Calculated properties

* non-crystalline InGaZnO4 formed by cooling at 270 kelvin per picosecond, Zn atom (with a share of the trapped electrons; neighbours O at 1.93, 2.02 and 2.24 Å; nearest metal Zn at 2.42 Å; 3.48 Å from the defect) at interstitial H (charge -1; as a hydroxyl; nearest metals In at 2.7 Å, In at 2.8 Å, Ga at 3.2 Å, In at 3.5 Å and Zn at 3.5 Å): LAK on r2SCAN geometries (remark: such values missed their lab check; a learned potential made the glass; it may ionize in a larger cell; metals trap two of the electrons, and in HSE06 such forms are almost never as stable as charge +1) quadrupole coupling C_Q of ⁶⁷Zn 25.6 MHz, field-gradient asymmetry η 0.64
* amorphous In-Ga-Zn oxide (In:Ga:Zn = 1:3:2), Zn atom (bonded to 5 O; 2.86 Å from the defect) at interstitial H (charge +1; as a hydroxyl; nearest metals Ga at 2.4 Å, Zn at 2.6 Å, In at 2.6 Å, Ga at 2.7 Å and Zn at 2.9 Å): LAK on r2SCAN geometries (remark: such values missed their lab check; a learned potential made the glass) quadrupole coupling C_Q of ⁶⁷Zn 22.1 MHz
* amorphous phase of In-Ga-Zn-O with 2:1:2 cation stoichiometry, Zn atom (bonded to 4 O; 3.67 Å from the defect) at interstitial H (charge -1; as H on metal; nearest metals Zn at 1.6 Å, In at 2.1 Å, Zn at 2.5 Å, Ga at 2.5 Å and Zn at 3.2 Å): DFT (r2SCAN) (remark: such values missed their lab check; a learned potential made the glass; usually not the lowest form at this charge; includes a lasting rearrangement of the glass) quadrupole coupling C_Q of ⁶⁷Zn 24.3 MHz, field-gradient asymmetry η 0.32
* amorphous In-Ga-Zn oxide (In:Ga:Zn = 1:1:4), Zn atom (bonded to 4 O; 3.76 Å from the defect) at an O vacancy holding two H (charge +2; as one H on metal and a hydroxyl; the missing O was bonded to 4 Zn; nearest metals Zn at 2.0 Å, Zn at 2.3 Å, Zn at 2.3 Å, Zn at 2.3 Å and Zn at 3.5 Å): LAK on r2SCAN geometries (remark: such values missed their lab check; a learned potential made the glass) quadrupole coupling C_Q of ⁶⁷Zn -11.6 MHz
* amorphous InZnO_x (In/Zn = 1/1), Zn atom (bonded to 5 O at 1.93 to 2.48 Å), defect-free, quenched sample 3: HSE06 on r2SCAN geometries (remark: such values missed their lab check; a learned potential made the glass) quadrupole coupling C_Q of ⁶⁷Zn -23.3 MHz
* amorphous phase of In-Ga-Zn-O with 1:3:6 cation stoichiometry, Zn atom (bonded to 4 O; 3.94 Å from the defect) at interstitial H (charge +1; as a hydroxyl; nearest metals Zn at 2.4 Å, Zn at 2.5 Å, Zn at 2.5 Å, Zn at 2.6 Å and Ga at 2.8 Å): HSE06 on r2SCAN geometries (remark: such values missed their lab check; a learned potential made the glass) quadrupole coupling C_Q of ⁶⁷Zn 15.2 MHz
* amorphous InZnO_x (In/Zn = 1/3), Zn atom (bonded to 4 O; 3.22 Å from the defect) at an O vacancy (charge 0; the missing O was bonded to 1 In and 3 Zn; nearest metals Zn at 1.7 Å, In at 1.9 Å, Zn at 2.1 Å, Zn at 2.4 Å and Zn at 3.2 Å): HSE06 on r2SCAN geometries (remark: such values missed their lab check; a learned potential made the glass; it may ionize in a larger cell) quadrupole coupling C_Q of ⁶⁷Zn -21.5 MHz
* amorphous In-Ga-Zn oxide (In:Ga:Zn = 3:1:2), Zn atom (bonded to 4 O; 3.09 Å from the defect) at an O vacancy holding one H (charge +1; as H on metal; the missing O was bonded to 3 In; nearest metals In at 2.0 Å, In at 2.3 Å, In at 2.5 Å, Zn at 3.6 Å and In at 3.7 Å): DFT (r2SCAN) (remark: such values missed their lab check; a learned potential made the glass; the sign means little, as η is near 1) quadrupole coupling C_Q of ⁶⁷Zn 22.4 MHz, field-gradient asymmetry η 0.97
* amorphous phase of In-Ga-Zn-O with 1:1:2 cation stoichiometry, Zn atom (bonded to 4 O; 2.52 Å from the defect) at interstitial H (charge +1; as a hydroxyl; nearest metals Zn at 2.2 Å, Zn at 2.5 Å, Zn at 2.5 Å, In at 2.7 Å and Zn at 3.1 Å): DFT (r2SCAN) (remark: such values missed their lab check; a learned potential made the glass) quadrupole coupling C_Q of ⁶⁷Zn -10.1 MHz, field-gradient asymmetry η 0.82
* amorphous In-Ga-Zn oxide (In:Ga:Zn = 5:1:6), Zn atom (bonded to 4 O; 3.48 Å from the defect) at an O vacancy holding one H (charge +1; as H on metal; the missing O was bonded to 1 In, 1 Ga and 2 Zn; nearest metals Ga at 1.8 Å, Zn at 2.0 Å, In at 2.1 Å, Zn at 2.7 Å and Zn at 3.0 Å): HSE06 on r2SCAN geometries (remark: such values missed their lab check; a learned potential made the glass) quadrupole coupling C_Q of ⁶⁷Zn 21.4 MHz
* amorphous GaZnO_x (Ga/Zn = 1/2), Zn atom (bonded to 4 O; 3.14 Å from the defect) at an O vacancy holding one H (charge +1; as H on metal; the missing O was bonded to 1 Ga and 3 Zn; nearest metals Ga at 1.8 Å, Zn at 1.9 Å, Zn at 2.4 Å, Zn at 3.0 Å and Zn at 3.2 Å): DFT (r2SCAN) (remark: such values missed their lab check; a learned potential made the glass) quadrupole coupling C_Q of ⁶⁷Zn -24.5 MHz, field-gradient asymmetry η 0.84